Computed values

- the reaction cyclo[C(CHCH2)CHCHCHCHCH]* → cyclo[C(CHCH)CHCHCHCHCH]* + H* on Mo(321): rev-vdW-DF2 C–H distance in the transition state, breaking bond 1.72 angstrom, transition-state imaginary-mode wavenumber with immobile slab atoms, sign dropped 919 1/cm, net Bader charge of the adsorbate at the transition state -1.94 e, ZPE(TS) − ZPE(reactant state) -0.21 eV
- reaction Ru(cymene)* → Ru(cyclo[C(C(CH3)2)CHCHC(CH3)CHCH])* + H* on Ru(0001), cymene: p-cymene: rev-vdW-DF2 C–H distance in the transition state, breaking bond 1.67 angstrom, transition-state imaginary-mode wavenumber with immobile slab atoms, sign dropped 901 1/cm, net Bader charge of the adsorbate at the transition state 0.09 e, ZPE(TS) − ZPE(reactant state) -0.20 eV
- elementary step cyclo[C(CHCH2)CHCHCHCH]* → cyclo[C(CHCH)CHCHCHCH]* + H* on the Rh(111) surface: rev-vdW-DF2 C–H distance in the transition state, breaking bond 1.61 angstrom, transition-state imaginary-mode wavenumber with immobile slab atoms, sign dropped 795 1/cm, net Bader charge of the adsorbate at the transition state -0.33 e, ZPE(TS) − ZPE(reactant state) -0.17 eV
- the reaction CH3CH2C(O)CHCCHC* + O* → CH3CH2C(O)CHCCC* + OH* on Ir(211): rev-vdW-DF2 C–H distance in the transition state, breaking bond 1.53 angstrom, H-O separation at the saddle point for the nascent bond 1.22 angstrom, transition-state imaginary-mode wavenumber with immobile slab atoms, sign dropped 1697 1/cm, net Bader charge of the adsorbate at the transition state -1.31 e, ZPE(TS) − ZPE(reactant state) -0.19 eV